crystal	symmetry	functional	remark	result
AuFe4Nb5	P4/mmm	r²SCAN	doubtful; without LO-TO splitting	highest phonon wavenumber at q = 0 (without LO–TO splitting) 235 cm^-1
Cr3Ti4	I4/mmm	r²SCAN	-	density of electronic states g(E) within roughly 0.2 eV on either side of the Fermi level 1.478 states/eV per atom